Simulation summary

1. ZnGaInO4 (space group P2/m), Mg(Zn)–V(Zn) center, Ga and Zn ordered in rows, charge -1, spin 1/2, about C1 symmetry, nucleus: O with 1 Ga at 1.89 Å and 1 Zn at 1.99 Å, with the most spin: HSE06 (remark: this charge is never the stable one) net p spin on the atom (in its PAW sphere) 0.685 electrons
2. ruthenium–lead neutral-atom pair in isolation, most stable electronic state found within the spin-unrestricted approach: scalar-relativistic r2SCAN net number of unpaired spins (1.8 Å apart) 2, net number of unpaired spins (2 Å apart) 2, net number of unpaired spins (2.2 Å apart) 2